1. OsSeS [Pmn2₁, #31]: r²SCAN static dielectric constant 22.7
2. MoTaRbO₆ [P1, #1]: r²SCAN static dielectric constant 82.8
3. MgLiPO₄ [Pna2₁, #33]: r2SCAN+rVV10 static dielectric constant 4.8; vs experiment: MgLiPO4 (Pnma): static permittivity 6.4 (ceramic, sintered at 950 C for 2 h)
4. HfLi₄Te₂I₄ [P2/m, #10]: r²SCAN static dielectric constant 29.4